{"formula": "trigonal F6Li2Mo", "sg": "P312, no. 149", "case": "-1% biaxial strain in the (0001) plane", "xc": "DFT-r2SCAN", "lattice strain Δd/d0 of the (0001) planes [%]": 1.645}
{"formula": "hexagonal Ge3Sc5", "sg": "P63/mcm, no. 193", "case": "+3% biaxial strain in the (0001) plane", "xc": "DFT-r2SCAN", "lattice strain Δd/d0 of the (0001) planes [%]": -1.289}
{"formula": "trigonal CsI6MnSc", "sg": "P312, no. 149", "case": "-3% biaxial strain in the (0001) plane", "xc": "DFT-PBEsol", "lattice strain Δd/d0 of the (0001) planes [%]": 3.331}
{"formula": "Nb4V2Mo3", "sg": "P-3m1", "case": "-1% biaxial strain in the (0001) plane", "xc": "DFT-r2SCAN", "lattice strain Δd/d0 of the (0001) planes [%]": 1.441}
{"formula": "trigonal Co3Fe2Ga", "sg": "P-3m1, no. 164", "case": "+3% biaxial strain in the (0001) plane", "xc": "DFT-PBEsol", "lattice strain Δd/d0 of the (0001) planes [%]": -1.436}
{"formula": "rhombohedral Al4NiRh2", "sg": "R-3m, no. 166", "case": "-3% biaxial strain in the (0001) plane", "xc": "DFT-r2SCAN", "lattice strain Δd/d0 of the (0001) planes [%]": 2.796}
{"formula": "rhombohedral Bi8Te3", "sg": "R-3m, no. 166", "case": "-0.5% biaxial strain in the (0001) plane", "xc": "DFT-r2SCAN", "lattice strain Δd/d0 of the (0001) planes [%]": 0.758}
{"formula": "rhombohedral AlInSe6Zn3", "sg": "R3, no. 146", "case": "+3% biaxial strain in the (0001) plane", "xc": "DFT-HSE06", "lattice strain Δd/d0 of the (0001) planes [%]": -1.399}
{"formula": "trigonal Al2As5In4N", "sg": "P3m1, no. 156", "case": "-3% biaxial strain in the (0001) plane", "xc": "DFT-r2SCAN", "lattice strain Δd/d0 of the (0001) planes [%]": 1.632}
{"formula": "trigonal Pt2S4Se2Sn", "sg": "P3m1, no. 156", "case": "+0.75% biaxial strain in the (0001) plane", "xc": "HSE06+D3", "lattice strain Δd/d0 of the (0001) planes [%]": -1.253}
{"formula": "Co5Al", "sg": "P-62m", "case": "+2% biaxial strain in the (0001) plane", "xc": "DFT-PBEsol", "lattice strain Δd/d0 of the (0001) planes [%]": -1.187}
{"formula": "hexagonal C2SeSnZr4", "sg": "P-6m2, no. 187", "case": "-2.25% biaxial strain in the (0001) plane", "xc": "DFT-r2SCAN", "lattice strain Δd/d0 of the (0001) planes [%]": 1.588}